| formula | space group | system | functional | remark | lowest q = 0 optical phonon frequency ν_opt (minus sign if imaginary) [cm⁻¹] |
|---|---|---|---|---|---|
| tetragonal GeSi₄ | I4̄m2 | at 1.5 GPa | PET-OMAD-S (machine-learned potential) | - | 78.56 |
| TaWMo4 | Cmmm | -3% biaxial strain in the (010) plane, other dimensions held | PBEsol | - | 153.8 |
| tetragonal Ga₂CoNb | P4/mmm | -3% uniaxial strain along [100], other dimensions held | r2SCAN | - | 124.2 |
| tetragonal AlNiTi₄ | I422 | - | MACE-MPA-0 (machine-learned potential) | - | -74.18 |
| orthorhombic CuLaSr | Cmcm | - | MACE-MPA-0 (machine-learned potential) | doubtful: it relaxed to a cell whose proportions differ from the given one's by over 8% | 28.93 |
| tetragonal Sn₃Si₂ | I4₁/amd | - | HSE06 | - | 41.91 |
| HfMoNb2Ge2 | I4mm | - | PET-MAD-S 1.6 (machine-learned potential) | - | 83.16 |
| trigonal PbGeSi₄ | P3m1 | - | PBEsol | - | 25.49 |
| Heusler SnPd₂Zr | - | - | r2SCAN | - | 83.31 |
| epsilon-FeSi | P213 | +3% biaxial strain in the (001) plane | PET-MAD-S 1.6 (machine-learned potential) | - | 187.1 |
| tetragonal WHf₂ | I4/mmm | - | HSE06 | - | 97.55 |
| rhombohedral Al₃InP₂Sb₂ | R3m | +1.5% biaxial strain in the (0001) plane, other dimensions held | HSE06 | - | 47.20 |
| hexagonal Ti₂Hf | P6/mmm | - | HISS | - | 125.7 |
| chalcopyrite GaCuSe₂ | - | +2.25% biaxial strain in the (110) plane | PBEsol | - | 65.50 |
| orthorhombic MnNb₂Ti | Immm | - | PBEsol | - | 172.9 |
| rhombohedral Au₂PdBa | R3̄m | - | r2SCAN | - | 52.26 |
| triclinic SnInLiTe₃Se | P1 | - | PET-OMAD-S (machine-learned potential) | - | 40.81 |
| monoclinic AlInTe₃ | Cc | - | LDA | - | 37.45 |
| WO3 | P-421m | -0.75% biaxial strain in the (100) plane | HSE06 | - | 41.95 |
| Zr3S2Se4 | R3 | +1% uniaxial strain along [0001] | PET-OMat-S+D3(BJ) (machine-learned potential) | - | 70.10 |
| rhombohedral WNbHfC₂ | R3m | - | SevenNet-0 (machine-learned potential) | - | 93.04 |
| Lu2ZrN2 | R-3m | - | r2SCAN+D3(BJ) | - | 80.21 |
| CsRb2KH4 | Cmmm | - | HSE06 | - | 42.80 |
| tetragonal Ga₄NP₂As | I4̄2m | - | HSE06 | - | 107.3 |